Simulation summary

GaCo$_{5}$C$_{2}$ (Immm, #71) ((001) biaxial strain, ε = +0.5%) was studied in GGA-PBEsol, where its density of states within about 0.4 eV of the Fermi level equals 0.860 states/eV per atom, its largest spin moment on one atom equals 0.890 μB, its energy relative to the unstrained cell equals 0.528 meV/atom and its mean in-plane stress, positive in tension equals 1.667 GPa.